First-principles data

## HfZrNbSb (I4/mmm)
PBEsol results
bulk modulus: 133 GPa

## ZrGa12 (Fm-3m)
HISS results
theoretical band gap: 0.00 eV